First-principles data

Compound & Symmetry & System & Functional & Remark & Result \\
\hline
ceria (cerium(IV) oxide) & #225 & P replacing O & r²SCAN & - & nearest-neighbour P–O distance, charge state +7 1.53 Å; P displacement from the ideal lattice site, charge state +7 1.61 Å; nearest-neighbour P–O distance, charge state +5 1.59 Å; P displacement from the ideal lattice site, charge state +5 0.49 Å; nearest-neighbour P–O distance, charge state +3 1.60 Å; P displacement from the ideal lattice site, charge state +3 0.59 Å \\
gas-phase dissociative ionization e⁻ + YCl3(SMe2) → YCl3 + Me2S⁺ + 2 e⁻ & - & - & ωB97M-V//ωB97X-D3(BJ) & not checked against measurements & 0 K thermochemical threshold energy 9.83 eV \\
HZO & #65 & B replacing O, 4j site coordinated to 2 Hf and 1 Zr atoms, average bond length 2.10 Å & r2SCAN with HSE06 band edges & a further charge may be stable & maximum stable charge state, q_max 5 e; minimum stable charge state -3 e \\
InGaZnO4 in a low-density amorphous state at 5.24 g/cm³ & - & O atom (bonded to 3 Zn; 3.00 Å from the defect) at an O vacancy holding one H (charge -1; as H on metal; the missing O was bonded to 1 In and 2 Zn; nearest metals In at 1.7 Å, Zn at 1.8 Å, Zn at 1.9 Å, Zn at 2.5 Å and Zn at 3.2 Å) & r²SCAN & not checked against measurements; a learned potential made the glass; metals trap two of the electrons, and in HSE06 such forms are almost never as stable as charge +1; without the cell's charged background, about 0.2 eV higher per unit of positive charge; with the core hole its sign may differ & initial-state O 1s core-level shift (CLS) from the mean O binding energy in the defect-free film -0.49 eV; change in the atom's initial-state O 1s binding energy on introducing the defect 0.18 eV \\
diamond-cubic germanium & - & substitutional B atom, lowest-energy configuration for each charge state & DD-r2SCAN & - & principal value of the isotropic elastic dipole tensor, P, for q = -1 and EF = E_VBM (positive = expansive) -10.2 eV \\
decomposition of chemisorbed or physisorbed CH3N to surface-bound CH2N and H on N/Ti-terminated TiN(100) & - & - & rev-vdW-DF2 & - & C-H separation at the saddle point for the dissociating bond 1.95 Å; absolute value of the transition-state imaginary frequency, frozen slab 286 1/cm; net Bader charge of the adsorbate at the transition state -0.93 e; zero-point energy correction to the forward activation energy -0.18 eV \\
amorphous SiO2 with 4.1×10¹⁴ OH/cm² & - & reaction O-[C5H13O2Si]* + HfCp2Me2 → O-Hf(C5H5)2Me* + [C5H13O2Si]Me (HfCp2Me2 = bis(cyclopentadienyl)dimethylhafnium) at a full inhibitor layer of trimethoxy(propyl)silane (bound by Si(nPr)(OMe)3 + H* → SiC5H13O2* + CH4O; 2.8 per nm²), less one molecule per cell,, in-plane cell area 1.45 nm² & rev-vdW-DF2//r2SCAN+rVV10 & not checked against measurements; a higher saddle may lie on the way; from a constrained structure, not a true saddle; one patch of a glass that a learned potential made; the slab has a lower form & TS energy relative to separated reactants 1.71 eV; transition-state energy relative to the adsorbed state 2.43 eV \\
cation-codoped polar orthorhombic ZrO2 containing Sr (3.12% of cation sites) and W (3.12% of cation sites) & - & zero external stress, random alloy modelled by one Zr30SrWO64 SQS & HSE & not checked against measurements & a 5.289 Å; lattice constant b 5.071 Å; c-axis lattice parameter 5.100 Å \\
silicon-I & - & In–vacancy pair, charge -2, spin 1/2, about C2h symmetry, nucleus: Si with 3 Si at 2.34 to 2.38 Å and 1 In at 2.81 Å, 3.76 Å from the atom with the most spin, mean of 2 alike & r2SCAN on HSE06 geometries & - & Voronoi atomic spin population ρ -0.007 electrons \\
gas-phase dissociative attachment (e + HfF2(OH) → OH⁻ + HfF2) & - & - & ωB97M-V//ωB97X-D3(BJ) & not checked against measurements; the spin-orbit correction may lower a closed shell slightly too much & 0 K thermochemical threshold energy 3.72 eV \\
Nb on Mo's site beside a vacancy of Te in free-standing monolayer 2H-MoTe2 & - & - & HSE & may be a broken-symmetry spin state; such sites, shapes and spins missed their lab check & overall spin moment when the charge is -2 1 Bohr magnetons \\
MoF6(a) → MoF5(a) + F(a) on the Mo(321) surface with a preadsorbed hydrogen density of 10.8 atoms/nm² & - & slab cell with a surface area of 1.11 nm² & harmonic transition-state theory on rev-vdW-DF2 & this method missed its lab check on clean surfaces' barriers; an adsorbed state may be short-lived; a ligand has nearly left the adsorbed molecule; may be too fast, as any rise to the separated fragments isn't counted; further bonds break past the saddle & log10 of the forward rate constant in s⁻¹ at 200 °C 12.4; log10 of the forward rate constant in s⁻¹ at 300 °C 12.4; log10 of the forward rate constant in s⁻¹ at 400 °C 12.4 \\
bare a-Al2O3 & - & Al atom (in C2H6Al; bonded to 2 C, and to 2 O of the surface) of reacted AlMe2Cl (split into C2H6Al (on Al and O) and Cl (on Al)), 0.90 nm⁻² coverage & PBEsol ΔSCF on r2SCAN+rVV10 geometries & its lab check passed, but had no case like this; one small patch, and a learned potential made the glass; other products may be lower & Al 2p3/2 binding energy shift relative to the substrate peak 0.08 eV \\
cation-codoped polar orthorhombic Hf0.5Zr0.5O2 containing Gd (12.5% of cation sites) and Ta (12.5% of cation sites) & - & zero stress, single Hf12Zr12Gd4Ta4O64 SQS, homogeneous polarization switching via Pbcm, O ions crossing the cation planes & r²SCAN & not checked against measurements & switching barrier Eb 138.6 meV per formula unit; energy of the switched state relative to the initial state, with the dopant sites unchanged 0.4 meV per formula unit; Ps along c (ΔP/2) 68.9 μC/cm² \\
a-InGaZnO (In:Ga:Zn = 4:2:3) & - & 32 In atoms, pristine structure from quench run 2 & r²SCAN & not checked against measurements; a learned potential made the glass & initial-state ΔBE(In 1s), avg. of the 14 atoms bonded to 5 O vs. avg. of all In 0.15 eV; initial-state ΔBE(In 1s), avg. of the 16 atoms bonded to 6 O vs. avg. of all In -0.12 eV \\
the gas-phase dissociative electron attachment e⁻ + Zr(NEt2)2 → Zr(NEt2)⁻ + NEt2 & - & - & B2GP-PLYP-D3(BJ)//ωB97X-D3(BJ) & not checked against measurements; a ground state's spin is unsure; spin-contaminated; an electronic state is unsure & 0 K thermochemical threshold energy 3.58 eV \\
zincite (zinc(II) oxide) & - & F replacing O, charge state +1, C_3v symmetry & r²SCAN & - & mean separation of the defect's fluorine atom from 4 neighbouring zinc atoms 2.165 Å; net μ_spin 0 Bohr magnetons \\
orthorhombic-phase (100) Hf0.5Zr0.5O2 on top of a-SiO2 & - & Hf atom (bonded to 7 O at 2.06 to 2.26 Å; 3.7 Å into the orthorhombic Hf0.5Zr0.5O2 from the interface) in a stack & PBEsol ΔSCF on HSE06 geometries & atoms' shifts narrowly missed their lab check; one small model of the interface; the alloy is an ordered stand-in; the frozen core made Hf's shifts 21% too large in test molecules & Hf 4f binding energy minus its mean value inside the orthorhombic Hf0.5Zr0.5O2 -0.01 eV; initial-state part of the Hf 4f shift (relative to the mean line inside the orthorhombic Hf0.5Zr0.5O2) -0.03 eV; final-state (screening) part of the Hf 4f shift (relative to the mean line inside the orthorhombic Hf0.5Zr0.5O2) 0.02 eV \\
dissociative ionization of gaseous Bi(SiH3) to Bi + SiH3⁺ + 2 e⁻ by electron impact & - & - & B2GP-PLYP-D3(BJ)//ωB97X-D3(BJ) & not checked against measurements & 0 K thermochemical threshold energy 10.03 eV \\
surface reaction Al(CH2CHCH2)(CH3)_ads → Al(CH2CHCH2)_ads + CH3_ads at the Al/Co-terminated (110) surface of CoAl & - & - & optB88-vdW//rev-vdW-DF2 & this method puts whole depositions too far uphill & ΔE_rxn (species adsorbed separately) 0.28 eV \\
gaseous AlCl2(OtBu) & - & name: (tert-butoxo)dichloroaluminium & B2GP-PLYP-D3(BJ)//ωB97X-D3(BJ) & not checked against measurements & first vertical ionization energy 10.67 eV; adiabatic ionization energy 9.67 eV; AEA 0.86 eV; vertical photodetachment energy of the anion 2.30 eV \\
planar-constrained hexagonal h-AlN with 16.7% of the cations replaced by Gd & - & epitaxially strained to the (0001) plane of the wurtzite phase at -3% biaxial strain, single Al40Gd8N48 SQS & r2SCAN+rVV10 & - & mean Bader net atomic charge on aluminum 2.48 e; mean Bader net atomic charge on gadolinium 1.92 e; mean Bader net atomic charge on nitrogen -2.38 e \\
Al(CH3CH(CH2)CH3)2F on Al-terminated Al3Ta(110) & - & - & optB88-vdW//rev-vdW-DF2 & the same calculation in rev-vdW-DF2 missed its lab check & ΔE_ads (negative for stable adsorption) -1.97 eV; formation energy w.r.t. Al(s) + CH4(g) + HF(g) + H2(g) 1.57 eV \\
gas-phase reaction SnH3(NHtBu) → SnH2 + tBuNH2 & - & - & r2SCAN-D4//PBE0-D3(BJ) & not checked against measurements & single-step barrier height in enthalpy at 298 K 172.7 kJ mol⁻¹ \\